Simulation summary

## H3PO4-mediated Si–N bond hydrolysis in Si(NH2)3–NHBH2 (SiBN cluster model) in water, 3 added explicit waters, c(etchant) = 1 mol/L, along the associative path
LC-ωPBE-D3(BJ)/SMD//B3LYP-D4 results
remark: this method missed its lab check
Gibbs free energy of TS4 relative to the separated reactants (Si-O formation, H transfer) at 25 °C: -21.6 kJ mol⁻¹
free energy of the adduct INT4 relative to the isolated reactants at 25 °C: -97.0 kJ mol⁻¹
Gibbs energy of the hydrogen-transfer transition state TS5 referenced to infinitely separated reactants at 25 °C: -34.7 kJ mol⁻¹
Gibbs energy change from the separated reactants to the fifth intermediate (adduct) at 25 °C: -34.3 kJ mol⁻¹
ΔG‡ of the Si-N bond-breaking transition state TS6 with respect to the separated reactants at 25 °C: -19.7 kJ mol⁻¹
ΔG(separated reactants → product complex) at 25 °C: -136.0 kJ mol⁻¹

## acidic Si–O hydrolysis (cluster: Si(OH)2F-OSi(OH)3, model for: SiO2, etchant: aq. H3O⁺), 1 further explicit water, etchant at 1 mol/L, associative path
r²SCAN-D4/SMD//B3LYP-D4 results
remark: this method missed its lab check; no saddle was found, so a constrained structure stands in for it; in ωB97M-V/SMD it lies below a neighboring minimum, so is no barrier from that side; with so few waters the separated reactants lie too high, so the etchant seems too reactive
G(TS4) − G(separated reactants) for Si-O cleavage at 25 °C: 87.6 kJ mol⁻¹

## water-induced splitting of the Si–N linkage of SiF3-N(SiH3)2 (a molecular model of silicon nitride) in aqueous media, neat H₂O, associative path, 4 added explicit H₂O
r²SCAN-D4/SMD//B3LYP-D4 results
remark: this method missed its lab check
G(TS4) − G(separated reactants) for Si-N cleavage at 25 °C: 6.1 kJ mol⁻¹
ΔG(separated reactants → product complex) at 25 °C: -23.5 kJ mol⁻¹

## the aqueous cleavage of the Zr-O bond of Zr(OH)3-OZr(OH)3 (a cluster model of ZrO2) by H2SO4, 3 further explicit waters, etchant at 1 mol/L, its parts already together, a path on which the metal first binds the new group
ωB97M-V/SMD//B3LYP-D4 results
remark: this method missed its lab check; includes the metal's uptake of water; the metal may hold too few waters; forms with a further bridge, which can be much lower, were left out
G(TS4) − G(separated reactants) for Zr-O cleavage at 25 °C: -110.5 kJ mol⁻¹

## H3PO4-promoted hydrolysis of the Si-O linkage of SiF3-OH in water, 3 added explicit waters, c(etchant) = 1 mol/L, along the associative path
ωB97M-V/C-PCM//B3LYP-D4 results
remark: this method missed its lab check
G(TS4) − G(separated reactants) for Si-O cleavage at 25 °C: 32.3 kJ mol⁻¹
ΔG(separated reactants → product complex) at 25 °C: 10.5 kJ mol⁻¹